When an O atom (bonded to 2 In and 1 Ga at 1.84 to 2.19 Å) in a-InGaZnO<sub>4</sub> (cooling rate 3 K/ps) (undefected host, quenched structure no. 4) is calculated with r²SCAN (remark: such values missed their lab check; a learned potential made the glass), the nuclear quadrupole coupling constant C_Q of ¹⁷O is 4.28 MHz and the quadrupole asymmetry parameter η is 0.38.